Simulation summary

## one V atom on free-standing pristine monolayer GaS, where it lands
r2SCAN+rVV10 results
Bader charge of V: 1.17 e
V magnetic moment (Hirshfeld): 1.82 Bohr magnetons
net magnetic moment (spin): 1 Bohr magnetons
minimum V–S separation: 2.33 angstrom
minimum V–Ga separation: 2.36 angstrom

## SiC (space group P6₃mc, #186), substitutional V on the Si site at the (5,3) triple Shockley stacking fault on the (0001) plane, 4H, Zhdanov sequence towards the Si face, q = +1
r2SCAN (VASP) results
Bader charge of V at the site nearest the fault plane: 1.7 e
d_min(V–C) at the site closest to the fault plane: 1.920 angstrom
distance of the V atom from its nominal position when occupying the site nearest the fault plane: 0.00 angstrom
vanadium Bader net charge away from the fault (bulk-like site): 1.7 e
shortest V–C bond length far from the fault: 1.923 angstrom
off-site shift Δr(V) at a site remote from the fault: 0.04 angstrom

## one V atom on free-standing monolayer 1H-MoS₂ with O substituting both S atoms of one column, at its landing site
r2SCAN+rVV10 results
Bader charge of V: 1.24 e
V magnetic moment (Hirshfeld): 2.41 Bohr magnetons
net magnetic moment (spin): 3 Bohr magnetons
minimum V–O separation: 1.79 angstrom
minimum V–S separation: 2.40 angstrom
minimum V–Mo separation: 2.56 angstrom

## Ru (space group P6₃/mmc, #194), substitutional V solute on the Ru site at the (0001) deformation fault (I2)
DFT-r2SCAN results
Bader charge of V at the site nearest the fault plane: 1.16 e
nearest-neighbour distance of V at the site closest to the fault plane: 2.631 angstrom
vanadium Bader net charge away from the fault (bulk-like site): 1.17 e
V nearest-neighbour distance far from the fault plane: 2.625 angstrom
relaxation volume Ω_rel in the bulk-like region distant from the fault: -0.3 Å³